Computed values

r2SCAN+SOC run on CaI2N2 (C2/m, no. 12) finished: valence-band spin splitting = 0.00 meV, spin-splitting coefficient αVB = 0.00 eV Å, spin splitting ΔCB = 0.00 meV, conduction-band spin-splitting coefficient α = 0.00 eV Å
r2SCAN+SOC run on Rb2BeSe2 (rubidium beryllium selenide) (Ibam, no. 72) finished: valence-band spin splitting = 0.00 meV, spin-splitting coefficient αVB = 0.00 eV Å, spin splitting ΔCB = 0.00 meV, conduction-band spin-splitting coefficient α = 0.00 eV Å
r2SCAN+SOC run on C10H10O4 (P-1, no. 2) finished: valence-band spin splitting = 0.00 meV, spin-splitting coefficient αVB = 0.00 eV Å, spin splitting ΔCB = 0.00 meV, conduction-band spin-splitting coefficient α = 0.00 eV Å
r2SCAN+SOC run on ScGa2Br5 (scandium gallium bromide) (C2/c, no. 15) finished: valence-band spin splitting = 0.00 meV, spin-splitting coefficient αVB = 0.00 eV Å, spin splitting ΔCB = 0.00 meV, conduction-band spin-splitting coefficient α = 0.00 eV Å
r2SCAN+SOC run on Al4B6O15 (R3, no. 146) finished: valence-band spin splitting = 1 meV, spin splitting ΔCB = 0.00 meV
r2SCAN+SOC run on LaP2S6Tl (P21/c, no. 14) finished: valence-band spin splitting = 0.00 meV, spin-splitting coefficient αVB = 0.00 eV Å, spin splitting ΔCB = 0.00 meV, conduction-band spin-splitting coefficient α = 0.00 eV Å
r2SCAN+SOC run on BaLaBr5 (barium lanthanum bromide) (C2/c, no. 15) finished: valence-band spin splitting = 0.00 meV, spin-splitting coefficient αVB = 0.00 eV Å, spin splitting ΔCB = 0.00 meV, conduction-band spin-splitting coefficient α = 0.00 eV Å
r2SCAN+SOC run on Ba3Bi2O6 (P-1) finished: valence-band spin splitting = 0.00 meV, spin-splitting coefficient αVB = 0.00 eV Å, spin splitting ΔCB = 0.00 meV, conduction-band spin-splitting coefficient α = 0.00 eV Å
r2SCAN+SOC run on germanium monoselenide (GeSe) (I4/m, no. 87) finished: valence-band spin splitting = 0.00 meV, spin-splitting coefficient αVB = 0.00 eV Å, spin splitting ΔCB = 0.00 meV, conduction-band spin-splitting coefficient α = 0.00 eV Å
r2SCAN+SOC run on CsYCdCl6 (cesium yttrium cadmium chloride) (P312, no. 149) finished: valence-band spin splitting = 17 meV, spin-splitting coefficient αVB = 0.13 eV Å, spin splitting ΔCB = 0.00 meV
r2SCAN+SOC run on KRbSSe2Sn (P-1, no. 2) finished: valence-band spin splitting = 0.00 meV, spin-splitting coefficient αVB = 0.00 eV Å, spin splitting ΔCB = 0.00 meV, conduction-band spin-splitting coefficient α = 0.00 eV Å
r2SCAN+SOC run on Mg3GaAs3 (magnesium gallium arsenide) (Pnma, no. 62) finished: valence-band spin splitting = 0.00 meV, spin-splitting coefficient αVB = 0.00 eV Å, spin splitting ΔCB = 0.00 meV, conduction-band spin-splitting coefficient α = 0.00 eV Å
r2SCAN+SOC run on KTl2AuO2 (potassium thallium gold oxide) (Pnnm, no. 58) finished: valence-band spin splitting = 0.00 meV, spin-splitting coefficient αVB = 0.00 eV Å, spin splitting ΔCB = 0.00 meV, conduction-band spin-splitting coefficient α = 0.00 eV Å
r2SCAN+SOC run on BaCd(SO4)2 (C2/m) finished: valence-band spin splitting = 0.00 meV, spin-splitting coefficient αVB = 0.00 eV Å, spin splitting ΔCB = 0.00 meV, conduction-band spin-splitting coefficient α = 0.00 eV Å
r2SCAN+SOC run on C6H3N5 (P21/c, no. 14) finished: valence-band spin splitting = 0.00 meV, spin-splitting coefficient αVB = 0.00 eV Å, spin splitting ΔCB = 0.00 meV, conduction-band spin-splitting coefficient α = 0.00 eV Å
r2SCAN+SOC run on Fr2Cd2Te3 (C2/m) finished: valence-band spin splitting = 0.00 meV, spin-splitting coefficient αVB = 0.00 eV Å, spin splitting ΔCB = 0.00 meV, conduction-band spin-splitting coefficient α = 0.00 eV Å
r2SCAN+SOC run on Ba3CaGe2O8 (P-3m1) finished: valence-band spin splitting = 0.00 meV, spin-splitting coefficient αVB = 0.00 eV Å, spin splitting ΔCB = 0.00 meV, conduction-band spin-splitting coefficient α = 0.00 eV Å
r2SCAN+SOC run on (NH4)2C2O4·H2O (P21212, no. 18) finished: valence-band spin splitting = 0.00 meV, spin splitting ΔCB = 0.00 meV
r2SCAN+SOC run on CsGeS3Y (P21/m, no. 11) finished: valence-band spin splitting = 0.00 meV, spin-splitting coefficient αVB = 0.00 eV Å, spin splitting ΔCB = 0.00 meV, conduction-band spin-splitting coefficient α = 0.00 eV Å
r2SCAN+SOC run on C12H21NO3S (P21) finished: valence-band spin splitting = 0.00 meV, spin splitting ΔCB = 0.00 meV
r2SCAN+SOC run on NbO24P6Sb3 (R3, no. 146) finished: valence-band spin splitting = 0.00 meV, spin splitting ΔCB = 0.00 meV
r2SCAN+SOC run on GeLi3Mg5Sb3 (R3m, no. 160) finished: valence-band spin splitting = 0.00 meV, spin splitting ΔCB = 0.00 meV
r2SCAN+SOC run on BiAlO4 (Cmmm) finished: valence-band spin splitting = 0.00 meV, spin-splitting coefficient αVB = 0.00 eV Å, spin splitting ΔCB = 0.00 meV, conduction-band spin-splitting coefficient α = 0.00 eV Å
r2SCAN+SOC run on BrInO4Y2 (Cmcm, no. 63) finished: valence-band spin splitting = 0.00 meV, spin-splitting coefficient αVB = 0.00 eV Å, spin splitting ΔCB = 0.00 meV, conduction-band spin-splitting coefficient α = 0.00 eV Å